Simulation summary

compound & space group & system & functional & remark & Fermi contact term for ⁶⁹Ga [MHz] & axial hyperfine coupling constant b of ⁶⁹Ga (with A∥ = a + 2b) [MHz] \\
\hline
wurtzite GaN & P63mc & P on N's site next to a vacancy of N, charge 0, spin 1/2, about Cs symmetry, nucleus: Ga with 2 N at 1.96 Å, 1 P at 2.26 Å and 1 Ga at 2.65 Å, 3.15 Å from the atom with the most spin & PBEsol on HSE06 geometries & the isotropic part lacks core polarization & 955 & 29.1 \\
IGZO & P2/m & $\mathrm{Pt_{Ga}}$ center, Ga and Zn ordered in rows, charge +2, spin 1/2, about C1 symmetry, nucleus: Ga with 5 O at 1.85 to 2.17 Å, 3.42 Å from the atom with the most spin & hybrid DFT (HSE06) & the isotropic part lacks core polarization & 17.7 & 5.84 \\